{"formula": "Mg3Cu2In", "sg": "P4/mmm, tetragonal", "xc": "HSE06 hybrid DFT", "remark": "without LO-TO splitting", "highest-frequency Γ mode without LO–TO splitting [1/cm]": 249}
{"formula": "Ba2CuO3", "sg": "Immm", "case": "-1% uniaxial strain along [001]", "xc": "PET-MAD-S 1.6 (machine-learned potential)", "V/N [Å³/atom]": 16.9}
{"formula": "Ga3AlSeS5", "sg": "Cm, monoclinic", "xc": "PET-OMat-S (machine-learned potential)", "heat of formation [eV atom⁻¹]": -0.74}
{"formula": "beta-TaNO", "case": "+2% biaxial strain in the (001) plane", "xc": "PET-MAD-S 1.6 (machine-learned potential)", "strain-induced change in total energy [meV/atom]": 14.04, "average in-plane stress (tensile positive) [GPa]": 10.27}
{"formula": "NbRuPtAl", "sg": "I-4m2, tetragonal", "xc": "SevenNet-l3i5 (machine-learned potential)", "lowest zone-centre optic mode frequency (negative when imaginary) [1/cm]": 76.19}
{"formula": "BaIrRhO6", "sg": "P312, trigonal", "xc": "HISS", "lowest zone-centre optic mode frequency (negative when imaginary) [1/cm]": 84.56}
{"formula": "AlB3N4", "sg": "P-43m, cubic", "case": "+3% uniaxial strain along [111]", "xc": "HSE06 hybrid DFT", "computed minimum direct band gap [eV]": 4.933}
{"formula": "Zn2ZrO4", "sg": "Imma, orthorhombic", "xc": "r2SCAN meta-GGA", "remark": "doubtful: two programs disagree under PBEsol", "Tr(κL)/3 at 300 K [W/m-K]": 4.957, "average κL at 300 K (isotopically pure) [W/m-K]": 5.003}